Compound  Symmetry  System  Theory  Result
CdZn2HgSSe3  No. 8  biaxial ε∥ = -0.75%, (001) plane  r2SCAN  strain-induced change in total energy 0.660 meV per atom; average in-plane stress (σxx + σyy)/2 (tensile > 0) -0.572 GPa
half-Heusler ScPdSb  F-43m  +1.5% biaxial strain in the (001) plane, other dimensions held  PBEsol  strain-induced change in total energy 6.708 meV per atom; average in-plane stress (σxx + σyy)/2 (tensile > 0) 3.459 GPa
lithium niobate-type TiMgO3  -  biaxial ε∥ = +1%, (10-10) plane  MACE-MPA-0 (machine-learned potential)  strain-induced change in total energy 1.788 meV per atom; average in-plane stress (σxx + σyy)/2 (tensile > 0) 2.674 GPa
HgBeS2  No. 115  ε = -2.25% along [001], all other strain components zero  r2SCAN  strain-induced change in total energy 3.900 meV per atom; uniaxial tensile stress (negative in compression) -2.774 GPa
Zn2SSe  No. 115  biaxial ε∥ = +2.4%, (001) plane  LAK  strain-induced change in total energy 4.976 meV per atom; average in-plane stress (σxx + σyy)/2 (tensile > 0) 1.713 GPa
YSc2InN4  I4/mmm  +2% uniaxial strain along [110], other dimensions held  PET-MAD-S 1.6 (machine-learned potential)  strain-induced change in total energy 5.231 meV per atom; uniaxial tensile stress (negative in compression) 6.536 GPa
Zn2CdMgO4  No. 119  biaxial ε∥ = +2%, (001) plane  LDA  strain-induced change in total energy 7.213 meV per atom; average in-plane stress (σxx + σyy)/2 (tensile > 0) 5.372 GPa
TiZnO3  No. 2  +2% biaxial strain in (001), no Poisson relaxation  PBEsol  strain-induced change in total energy 6.361 meV per atom; average in-plane stress (σxx + σyy)/2 (tensile > 0) 3.536 GPa
KSbS2  No. 15  -0.75% [010] uniaxial strain  r2SCAN  strain-induced change in total energy 0.069 meV per atom; uniaxial tensile stress (negative in compression) -0.104 GPa
scheelite-type YVO4  I41/a  -1% biaxial strain in the (100) plane  PBEsol  strain-induced change in total energy 1.585 meV per atom; average in-plane stress (σxx + σyy)/2 (tensile > 0) -2.184 GPa
HgTe  P42/mnm  +1% biaxial strain in the (001) plane  Stillinger-Weber (force field)  strain-induced change in total energy 1.075 meV per atom; average in-plane stress (σxx + σyy)/2 (tensile > 0) 0.474 GPa
AlGa2InP4  No. 111  biaxial ε∥ = -0.5%, (001) plane  PET-OMAD-S+D3(BJ) (machine-learned potential)  strain-induced change in total energy 0.340 meV per atom; average in-plane stress (σxx + σyy)/2 (tensile > 0) -0.533 GPa
AlGaAsSb  No. 25  biaxial ε∥ = -1.6%, (001) plane  rSCAN  strain-induced change in total energy 4.624 meV per atom; average in-plane stress (σxx + σyy)/2 (tensile > 0) -1.751 GPa
CaBaAs2  No. 187  +1% [1-100] uniaxial strain  LDA  strain-induced change in total energy 0.538 meV per atom; uniaxial tensile stress (negative in compression) 0.591 GPa
ZnGeP2  No. 115  biaxial ε∥ = +2%, (001) plane  PBEsol  strain-induced change in total energy 5.714 meV per atom; average in-plane stress (σxx + σyy)/2 (tensile > 0) 2.484 GPa
ZnMgO2  No. 160  +2% biaxial strain in (0001), no Poisson relaxation  LDA  strain-induced change in total energy 8.217 meV per atom; average in-plane stress (σxx + σyy)/2 (tensile > 0) 6.479 GPa